optB88-vdW//rev-vdW-DF2 gives Mo(HCl)(NH) on Mo/N-terminated β-Mo2N(001) (remark: the same calculation in rev-vdW-DF2 missed its lab check; some starts fell apart, so it may be short-lived) a ΔEf [Mo(s), HCl(g), NH3(g), H2(g) reference] of 0.36 eV. r2SCAN+rVV10 gives polar orthorhombic (Pca21) ZrO2 with Ga on 6.25% of the cation sites and compensating vacancies on 1.56% of the O sites ((001) film at -2% biaxial strain, one quasi-random Zr30Ga2O63 cell, single domain, axis 1 the long one and 3 along the polarization as counted from fluorite) (remark: not checked against measurements) an elastic modulus C44 of 74 GPa, an elastic modulus C55 of 74 GPa and an elastic modulus C66 of 119 GPa. transition-state theory on r2SCAN+rVV10 gives the reaction Ru(chd)(CO)3 → Ru(chd)(CO)2* + CO* (Ru(chd)(CO)3 = tricarbonyl(1,3-cyclohexadiene)ruthenium) at a full inhibitor layer of bis(dimethylamino)dimethylsilane (bound by SiMe2(NMe2)2 → SiC6H17N2* + ½ H2; 1.9 per nm²) on clean (0001) surface of ruthenium (cell footprint 1.57 nm², gas pressure set to 10 Pa) (remark: not checked against measurements; from a constrained structure, not a true saddle; the inhibitors move aside, over an unknown barrier; the rate leaves out the wait in a deeper state, so may be far too fast; the top may be a constrained point on the way into the layer; with estimated vibrations) an Arrhenius Ea of the reaction from the adsorbed state at 250 °C of 0.99 eV, a lg(A/s⁻¹) for the forward reaction of the adsorbed reactant, T = 250 °C of 12.1, a log10 of the forward rate constant from the adsorbed state (s⁻¹) at 250 °C of 2.5, a log10 of the backward rate constant (s⁻¹) at 250 °C of -19.5 and a decadic logarithm of the reaction probability per incident molecule at 250 °C of -10.9. r2SCAN-D4//PBE0-D3(BJ) predicts that the gas-phase reaction NHNH → NHN + H (remark: not checked against measurements) has a molar reaction enthalpy at 298 K of 243.1 kJ mol⁻¹.